Calculated properties

Ti3Si5C8 (P3m1) was studied in MACE-MPA-0 (machine-learned potential), where its E_form equals -0.1 eV atom⁻¹. IrCo3Ru (R3m) was studied in PBEsol, where its E_form equals 0.1 eV atom⁻¹. RbBeSb (P63/mmc) was studied in r2SCAN+D4, where its E_form equals -0.3 eV atom⁻¹. Within PBEsol, Sn4AuAgLa2 (Amm2, no. 38) is found to have an E_form of -0.6 eV atom⁻¹. GaS (gallium(II) sulfide) (P6_3/mmc, no. 194) (started as NiAs type) was studied in PBEsol (remark: doubtful), where its E_form equals -0.4 eV atom⁻¹. In experiments on GaS (hexagonal, P63/mmc), the formation enthalpy is -209.2 kJ/mol (298 K). Within PBEsol, YZr2Se4 (P2/m, no. 10) is found to have an E_form of -1.5 eV atom⁻¹. Within PET-OMat-S (machine-learned potential), Hg2Zn2MgTe5 (Cm, no. 8) is found to have an E_form of -0.4 eV atom⁻¹. Within PBEsol, Rh2MnTi (P4/mmm, no. 123) (remark: not the ground state) is found to have an E_form of -0.5 eV atom⁻¹. Within PBEsol, PtLu2 (Pnma, no. 62) is found to have an E_form of -0.9 eV atom⁻¹. ReMo3S6Te2 (Cm, no. 8) was studied in rev-vdW-DF2, where its E_form equals -0.7 eV atom⁻¹. MgMn3Hg2Te6 (C2) was studied in PBEsol, where its E_form equals -0.1 eV atom⁻¹. Cu8Hg (I4/mmm, no. 139) was studied in SevenNet-l3i5 (machine-learned potential), where its E_form equals 0.1 eV atom⁻¹. CaPtP (Pmc21) was studied in HSE06, where its E_form equals -1.3 eV atom⁻¹. Within PBEsol, AlIn2P2Sb (P-3m1, no. 164) is found to have an E_form of -0.1 eV atom⁻¹. SiC (silicon carbide) (P-4m2, no. 115) was studied in RPA@r2SCAN, where its E_form equals 0.6 eV atom⁻¹. As measured, SiC (cubic, beta, F-43m) has a formation enthalpy of -65.3 kJ/mol (298.15 K). Cu2ScLuO2Se2 (P4mm, no. 99) was studied in HSE06 (remark: doubtful: it includes the strain energy of another functional's geometry), where its E_form equals -2.1 eV atom⁻¹.